Ni_2 on TiN(111) whose next N layer is fully replaced by NH, lowest-energy isomer identified, without surface reaction; r2SCAN+rVV10 (remark: this method missed its lab check; rests on an intact structure that is metastable against reacting with the surface; an idealized termination); binding energy per atom against isolated adatoms (positive if bound): -0.46 eV; energy to detach one atom as an isolated adatom: -0.92 eV; energy per atom relative to the bulk metal: 2.34 eV; binding energy per atom against free atoms (positive if bound): 2.51 eV
a 6-atom In cluster on Si(111), with one H on each top Si atom, lowest form found, unreacted with the surface; HSE06+D3(BJ)//r2SCAN+rVV10 (remark: the same calculation in r2SCAN+rVV10 missed its lab check; a larger cell may hold a lower, longer shape; the program warned about an electronic state); binding energy per atom against isolated adatoms (positive if bound): 0.76 eV
a 6-atom Ti cluster on bare ZrN(100), lowest form found, unreacted with the surface; RPBE (remark: the same calculation in r2SCAN+rVV10 missed its lab check; its magnetic state differs between methods); binding energy per atom against isolated adatoms (positive if bound): 1.10 eV; energy to detach one atom as an isolated adatom: 1.50 eV; energy per atom relative to the bulk metal: 0.85 eV; binding energy per atom against free atoms (positive if bound): 3.97 eV; energy to split into adsorbed clusters of 4 and 2 atoms: 1.54 eV; energy to split into adsorbed clusters of 3 and 3 atoms: 2.39 eV
a 5-atom Al cluster on monolayer MoS2, lowest form found, unreacted with the surface; rev-vdW-DF2 (remark: the same calculation in r2SCAN+rVV10 missed its lab check; a larger cell may hold a lower, longer shape); binding energy per atom against isolated adatoms (positive if bound): 0.58 eV; energy to detach one atom as an isolated adatom: 0.65 eV; energy per atom relative to the bulk metal: 1.24 eV; binding energy per atom against free atoms (positive if bound): 2.10 eV; energy to split into adsorbed clusters of 3 and 2 atoms: 1.64 eV
a 4-atom Cu cluster on bare Ge(100), with buckled dimers (p(2×2)), lowest form found, unreacted with the surface; r2SCAN+rVV10 (remark: this method missed its lab check; an atom lies within the surface; includes the cost of raising sunken adatoms to the surface); binding energy per atom against isolated adatoms (positive if bound): 0.34 eV
Rh_3 cluster on low-cristobalite SiO$_2$(101) with 4.9 single silanol groups per square nanometre, lowest-energy isomer identified, without surface reaction; PBEsol (remark: the same calculation in r2SCAN+rVV10 missed its lab check; may include a change of the surface itself; rests on an intact structure that is metastable against reacting with the surface); binding energy per atom against isolated adatoms (positive if bound): 1.29 eV
cluster of 2 W atoms on Ta(110), lowest-energy isomer identified, without surface reaction; r2SCAN+rVV10 (remark: this method missed its lab check); binding energy per atom against isolated adatoms (positive if bound): 0.25 eV; energy to detach one atom as an isolated adatom: 0.49 eV; energy per atom relative to the bulk metal: 1.61 eV; binding energy per atom against free atoms (positive if bound): 6.74 eV
Cu_5 cluster on the bare (0001) surface of θ-TaN with Ta as the outermost layer, lowest-energy isomer identified, without surface reaction; r2SCAN+rVV10 (remark: this method missed its lab check; a larger cell may hold a lower, longer shape; the program warned about an electronic state; the slab's magnetism may be an artefact); binding energy per atom against isolated adatoms (positive if bound): 0.19 eV; energy to detach one atom as an isolated adatom: 0.34 eV; energy per atom relative to the bulk metal: -0.23 eV; binding energy per atom against free atoms (positive if bound): 4.36 eV; energy to split into adsorbed clusters of 3 and 2 atoms: 0.51 eV
cluster of 5 Ta atoms on the bare TiC(100) surface, lowest-energy isomer identified, without surface reaction; PBEsol (remark: the same calculation in r2SCAN+rVV10 missed its lab check; rests on an intact structure that is metastable against reacting with the surface); binding energy per atom against isolated adatoms (positive if bound): 1.04 eV; energy to detach one atom as an isolated adatom: 0.92 eV; energy per atom relative to the bulk metal: 1.54 eV; binding energy per atom against free atoms (positive if bound): 7.39 eV; energy to split into adsorbed clusters of 3 and 2 atoms: 2.19 eV
a 2-atom Ti cluster on Ru(0001), lowest form found, unreacted with the surface; RPBE (remark: the same calculation in r2SCAN+rVV10 missed its lab check); binding energy per atom against isolated adatoms (positive if bound): -0.05 eV; energy to detach one atom as an isolated adatom: -0.10 eV; energy per atom relative to the bulk metal: -0.75 eV; binding energy per atom against free atoms (positive if bound): 5.56 eV
Pt_4 on bare wz-ZnO(10-10), lowest-energy isomer identified, without surface reaction; r2SCAN+rVV10 (remark: this method missed its lab check; rests on an intact structure that is metastable against reacting with the surface); binding energy per atom against isolated adatoms (positive if bound): 1.24 eV; energy to detach one atom as an isolated adatom: 1.73 eV; energy per atom relative to the bulk metal: 1.78 eV; binding energy per atom against free atoms (positive if bound): 4.33 eV; energy to split into adsorbed clusters of 2 and 2 atoms: 2.49 eV
2-atom In nanocluster on the hydroxylated α-Al$_2$O$_3$(0001) surface carrying 15.3 bridging OH per nm², lowest-energy isomer identified, without surface reaction; PBEsol (remark: the same calculation in r2SCAN+rVV10 missed its lab check); binding energy per atom against isolated adatoms (positive if bound): 0.35 eV; energy to detach one atom as an isolated adatom: 0.70 eV; binding energy per atom against free atoms (positive if bound): 1.22 eV
a 4-atom Ti cluster on Cu(100), lowest form found, unreacted with the surface; r2SCAN+rVV10 (remark: this method missed its lab check; its magnetic state differs between methods); binding energy per atom against isolated adatoms (positive if bound): 0.65 eV; energy to detach one atom as an isolated adatom: 0.98 eV; energy per atom relative to the bulk metal: 0.77 eV; binding energy per atom against free atoms (positive if bound): 4.10 eV; energy to split into adsorbed clusters of 2 and 2 atoms: 1.36 eV
2-atom Pt cluster on single-layer hexagonal BN, lowest-energy isomer identified, without surface reaction; rev-vdW-DF2 (remark: the same calculation in r2SCAN+rVV10 missed its lab check); binding energy per atom against isolated adatoms (positive if bound): 0.70 eV; energy to detach one atom as an isolated adatom: 1.40 eV; energy per atom relative to the bulk metal: 3.40 eV
cluster of 5 Ir atoms on Ag(111), lowest-energy isomer identified, without surface reaction; RPBE (remark: the same calculation in r2SCAN+rVV10 missed its lab check; rests on an intact structure that is metastable against reacting with the surface); binding energy per atom against isolated adatoms (positive if bound): 1.88 eV; energy to detach one atom as an isolated adatom: 2.32 eV; energy per atom relative to the bulk metal: 2.05 eV; binding energy per atom against free atoms (positive if bound): 4.47 eV; energy to split into adsorbed clusters of 3 and 2 atoms: 3.16 eV
cluster of 3 W atoms on the bare monoclinic HfO$_2$(-111) surface, lowest-energy isomer identified, without surface reaction; rev-vdW-DF2 (remark: the same calculation in r2SCAN+rVV10 missed its lab check; rests on an intact structure that is metastable against reacting with the surface; the flat form isn't level); binding energy per atom against isolated adatoms (positive if bound): 2.53 eV; energy to detach one atom as an isolated adatom: 3.83 eV; energy per atom relative to the bulk metal: 3.57 eV; binding energy per atom against free atoms (positive if bound): 5.16 eV
cluster of 3 Mo atoms on Ir(111), lowest-energy isomer identified, without surface reaction; RPBE (remark: the same calculation in r2SCAN+rVV10 missed its lab check); binding energy per atom against isolated adatoms (positive if bound): 0.29 eV; energy to detach one atom as an isolated adatom: 1.00 eV; energy per atom relative to the bulk metal: 0.77 eV; binding energy per atom against free atoms (positive if bound): 4.88 eV
a 3-atom Au cluster on W(110), lowest form found, unreacted with the surface; r2SCAN+rVV10 (remark: this method missed its lab check); binding energy per atom against isolated adatoms (positive if bound): 0.03 eV; energy to detach one atom as an isolated adatom: 0.03 eV; energy per atom relative to the bulk metal: -0.42 eV; binding energy per atom against free atoms (positive if bound): 4.24 eV